Calculated properties

According to HISS, the H interstitial at SiO2/4H-SiC interfaces on the two polar faces (3.1 Å into the amorphous SiO2 from interface 2, the C face, (000-1), of 4H-SiC against SiO2, bonded to 1 O at charge +1, bonded to 1 O at charge -1) (remark: one site in one model; its rebonding leaves an atom further out short of a bond; the H stays a proton, with its electrons on the stack's own atoms; the same calculation in HSE06 missed its lab check) has an effective electron correlation energy, U_eff, of the defect in charge state 0 of 2.09 eV.